1. interstitial O near the interface of monoclinic HfO2(001) on amorphous SiO2, 2.1 Å into the monoclinic HfO2 from interface 1, bonded to 1 O at charge +2, bonded to 1 Hf + 2 Si at charge -2: HSE06 hybrid DFT (remark: one site in one model; the defect moves or rebonds away from this site; its depth differs with its charge) total spin magnetization in charge state +2 2 μB, distance from the O atom to its nearest bonded neighbour, O, charge state +2 1.190 Å, IAO atomic charge of O for the defect in charge state +2 0.04 e, Hirshfeld spin on the main spin-bearing atom, O, q = +2 1.00 μB
2. a Ge vacancy near the interface of HfO2 on Ge(001), 0.5 Å into the Ge from interface 1, the upper (001) face of Ge against HfO2, at a site bonded to 2 Ge + 2 O: HSE06 hybrid DFT (remark: one site in one model) total spin magnetization in charge state -2 0.00 μB, shortest interatomic distance across the vacant site, O-Ge, for charge state q = -2 1.80 Å
3. V_Ga near the SiO2/GaN interface on the polar faces of GaN, 1.2 Å into the GaN from interface 2, the N face, (000-1), of GaN against SiO2, at a site bonded to 4 N: HSE06 hybrid DFT (remark: one site in one model) total spin magnetization in charge state 0 1 μB, shortest N-N distance across the vacancy in charge state 0 1.16 Å, Hirshfeld spin on the main spin-bearing atom, N, q = 0 0.53 μB
4. C_Si near the SiO2/4H-SiC polar-face interfaces (model 3), 3.2 Å into the 4H-SiC from interface 1, the Si face, (0001), of 4H-SiC against SiO2, at a site bonded to 4 C: HSE06 hybrid DFT (remark: one site in one model) total spin magnetization in charge state +1 1 μB, distance from the C atom to its nearest bonded neighbour, C, charge state +1 1.515 Å, IAO atomic charge of C for the defect in charge state +1 0.21 e, Hirshfeld spin on the main spin-bearing atom, C, q = +1 0.61 μB